PBEsol on HSE06 geometries run on c-boron nitride, Mg-Si pair (Mg_B–Si_B), charge +1, spin 1/2, about Cs symmetry, nucleus: B with 4 N at 1.53 to 1.56 Å, 1.53 Å from the atom with the most spin, mean of 2 alike finished: ¹¹B Fermi contact term A_iso = -8.72 MHz, axial part b of the boron-11 hyperfine tensor (where A∥ = a + 2b) = 0.92 MHz, ¹¹B nuclear quadrupole coupling eQV_zz/h = 0.26 MHz, net unpaired spin inside the atomic Voronoi polyhedron = 0.002 electrons